First-principles data

* ZrNb3C2N2 in P4/mmm, (110) surface, 6.7 Å film: DFT (r2SCAN) electron work function 3.12 eV
* MgPt2Si2 in C2/m, (010) surface, 3.4 Å film: hybrid DFT (HSE06) calculated bandgap 0.00 eV
* tetragonal PbSr3Te4(110) surface in P4/mmm, 13.1 Å thick: DFT (r2SCAN) calculated direct band gap 2.040 eV
* hexagonal AgBaP(11-20) surface in P63/mmc, 11.1 Å thick: r2SCAN+SOC γ_surf 0.84 J m-2